First-principles data

Compound, System, Theory, Remark, Initial-state O 1s binding-energy shift (relative to its element's mean in the defect-free film) [eV], Initial-state O 1s binding-energy shift (relative to the same atom without the defect) [eV]
amorphous In-Zn oxide (In:Zn = 1:5), "O atom (bonded to 4 Zn; 2.77 Å from the defect) at interstitial H (charge -1; as H on metal; nearest metals Zn at 1.6 Å, Zn at 1.7 Å, Zn at 2.4 Å, Zn at 2.5 Å and In at 3.1 Å)", r2SCAN, "not checked against measurements; a learned potential made the glass; usually not the lowest form at this charge; without the cell's charged background, about 0.2 eV higher per unit of positive charge; with the core hole its sign may differ", -0.06, -0.20
amorphous gallium-zinc oxide (1:5 Ga:Zn), "O atom (bonded to 4 Zn; 2.81 Å from the defect) at an O vacancy (charge 0; the missing O was bonded to 1 Ga and 3 Zn; nearest metals Zn at 1.5 Å, Zn at 1.6 Å, Zn at 1.6 Å, Ga at 2.6 Å and Zn at 3.2 Å)", r2SCAN, not checked against measurements; a learned potential made the glass; with the core hole its sign may differ, -0.22, 0.05
amorphous indium-gallium oxide (1:5 In:Ga), "O atom (bonded to 1 In and 2 Ga; 2.96 Å from the defect) at interstitial H (charge -1; as a hydroxyl; nearest metals Ga at 2.3 Å, Ga at 2.8 Å, Ga at 2.8 Å, Ga at 2.8 Å and Ga at 3.2 Å)", r2SCAN, "not checked against measurements; a learned potential made the glass; the structure isn't a minimum in HSE06; metals trap two of the electrons, and in HSE06 such forms are almost never as stable as charge +1; without the cell's charged background, about 0.2 eV higher per unit of positive charge; with the core hole its sign may differ", 0.20, 0.09
amorphous In-Ga-Zn oxide (In:Ga:Zn = 2:1:3), "O atom (bonded to 1 Ga and 3 Zn; 2.92 Å from the defect) at interstitial H (charge +1; as a hydroxyl; nearest metals Ga at 2.5 Å, In at 2.5 Å, Ga at 2.8 Å, Zn at 2.9 Å and In at 2.9 Å)", r2SCAN, "not checked against measurements; a learned potential made the glass; without the cell's charged background, about 0.2 eV higher per unit of positive charge; with the core hole its sign may differ", 0.74, 0.03
amorphous In-Ga-Zn oxide (In:Ga:Zn = 3:2:1), "O atom (bonded to 3 In and 1 Zn; 3.58 Å from the defect) at an O vacancy (charge 0; the missing O was bonded to 1 In, 2 Ga and 1 Zn; nearest metals Ga at 1.8 Å, In at 1.8 Å, Zn at 2.5 Å, Ga at 2.5 Å and Ga at 3.5 Å)", r2SCAN, not checked against measurements; a learned potential made the glass; with the core hole its sign may differ, 0.28, 0.03
amorphous gallium-zinc oxide (5:1 Ga:Zn), "O atom (bonded to 3 Ga; 3.38 Å from the defect) at an O vacancy with one H 2.2 Å away (charge -1; as H on metal; the missing O was bonded to 2 Ga and 1 Zn; the metals nearest to the vacant site are Ga at 1.6 Å, Ga at 1.7 Å, Zn at 2.4 Å, Ga at 3.0 Å and Ga at 3.1 Å)", r2SCAN, "not checked against measurements; a learned potential made the glass; metals trap two of the electrons; without the cell's charged background, about 0.2 eV higher per unit of positive charge; with the core hole its sign may differ", 0.24, 0.03
amorphous indium-zinc oxide (1:2 In:Zn), "O atom (bonded to 4 Zn; 3.04 Å from the defect) at interstitial H (charge -1; as a hydroxyl; nearest metals Zn at 2.5 Å, Zn at 2.6 Å, Zn at 2.7 Å, Zn at 2.8 Å and Zn at 2.9 Å)", r2SCAN, "not checked against measurements; a learned potential made the glass; it may ionize in a larger cell; metals trap two of the electrons, and in HSE06 such forms are almost never as stable as charge +1; includes a lasting rearrangement of the glass; without the cell's charged background, about 0.2 eV higher per unit of positive charge; with the core hole its sign may differ", 0.23, 0.05
amorphous indium-gallium oxide (2:1 In:Ga), "O atom (bonded to 2 In and 1 Ga; 3.02 Å from the defect) at an O vacancy (charge 0; the missing O was bonded to 4 In; nearest metals In at 1.6 Å, In at 2.2 Å, In at 2.2 Å, In at 2.6 Å and In at 3.6 Å)", r2SCAN, not checked against measurements; a learned potential made the glass; with the core hole its sign may differ, -0.69, 0.09
amorphous Ga-Zn oxide (Ga:Zn = 2:1), "O atom (bonded to 2 Ga and 1 Zn; 2.94 Å from the defect) at an O vacancy (charge +2; the missing O was bonded to 2 Ga and 2 Zn; nearest metals Ga at 2.2 Å, Zn at 2.4 Å, Ga at 2.4 Å, Zn at 2.7 Å and Zn at 2.8 Å)", r2SCAN, "not checked against measurements; a learned potential made the glass; without the cell's charged background, about 0.2 eV higher per unit of positive charge; with the core hole its sign may differ", -0.69, -0.03
amorphous Ga2O3, "O atom (bonded to 3 Ga; 2.80 Å from the defect) at an O vacancy holding two H (charge 0; as two H on metals; the missing O was bonded to 3 Ga; nearest metals Ga at 1.9 Å, Ga at 2.2 Å, Ga at 2.6 Å, Ga at 2.7 Å and Ga at 2.9 Å)", r2SCAN, not checked against measurements; a learned potential made the glass; with the core hole its sign may differ, 0.51, 0.04
"In-Ga-Zn oxide (amorphous, 3:1:1 metal atomic ratio)", "O atom (bonded to 3 In and 1 Ga; 3.24 Å from the defect) at an O vacancy holding one H (charge +1; as H on metal; the missing O was bonded to 4 In; nearest metals In at 2.1 Å, In at 2.2 Å, In at 2.6 Å, In at 2.6 Å and In at 3.7 Å)", r2SCAN, "not checked against measurements; a learned potential made the glass; without the cell's charged background, about 0.2 eV higher per unit of positive charge; with the core hole its sign may differ", 0.73, 0.18
amorphous gallium-zinc oxide (1:1 Ga:Zn), "O atom (bonded to 2 Ga and 1 Zn; 2.24 Å from the defect) at interstitial H (charge -1; as H on metal; nearest metals Ga at 1.5 Å, Zn at 2.8 Å, Zn at 2.9 Å, Ga at 3.1 Å and Ga at 3.2 Å)", r2SCAN, "not checked against measurements; a learned potential made the glass; usually not the lowest form at this charge; without the cell's charged background, about 0.2 eV higher per unit of positive charge; with the core hole its sign may differ", -0.62, -0.10